Simulation summary

Compound  Space group  System  Functional  Remark  Result
As2 Sc4 Se3  C2/m  -  SevenNet-0 (machine-learned potential)  without LO-TO splitting  highest optical phonon frequency at Γ 259 cm^-1
Ag5 Mg1 Sr1  I-4m2  -  r²SCAN-L  doubtful: it includes the strain energy of another functional's geometry  enthalpy of formation -0.19 eV/atom
CSe₂ (carbon diselenide)  Cmce  -  mTASK  -  average electron effective mass 1.81 mₑ
C1 Fe1 Ga1 Zr2  P4/mmm  -  HISS  not the ground state  calculated Eg 0.00 eV
Fe3 Mn1 Ni1 Pt1  Pmm2  -  PET-OMat-S (machine-learned potential)  -  cell volume per atom 11.7 Å³/atom
Co6 Ni1 Ta2 Ti2  P3m1  -  MACE-MPA-0 (machine-learned potential)  -  modulus of rigidity (Hill average) 57.89 GPa; polycrystalline Young's modulus (Hill) 158.8 GPa; elastic stiffness coefficient c11 303.4 GPa; elastic stiffness coefficient c12 181.0 GPa; elastic stiffness coefficient c13 126.4 GPa; elastic stiffness coefficient c33 372.5 GPa
Cs1 H5 O8 P2  P-1  -  HSE06  -  calculated minimum direct energy gap 7.698 eV
Hg3 S1 Se2  P3m1  -  GAM  -  cell volume per atom 31.3 Å³/atom
Al1 Cu1 Ni1 Ti1  P-3m1  keeping the HfNiCuAl lattice  LDA  -  DOS near EF (about ±0.2 eV) 0.597 states/eV per atom
Fe4 Mn1 Ni1 Pd4  P4mm  -  PET-OMat-S (machine-learned potential)  without LO-TO splitting  highest optical phonon frequency at Γ 247 cm^-1
L21 NbRu₂Al  -  -  BLYP  -  DOS near EF (about ±0.2 eV) 0.072 states/eV per atom
Ba2 Cl2 P1 Tl1  P-6m2  -2.25% strain along [1-100], no Poisson relaxation  PBEsol  -  E_strain 2.779 meV/atom; uniaxial stress σ (positive in tension) -1.032 GPa